DFT results

Calculations on MnCo2NiC2 (C222) with DFT-PBE yield a largest spin moment on one atom of 3.850 μB.
Calculations on CuCrHfSe4 (P2/m) with DFT-HSE06 yield a largest spin moment on one atom of 3.113 μB.